hexagonal Y5Si3 (space group P63/mcm) / DFT-r2SCAN / net magnetization 0.00 μ_B/atom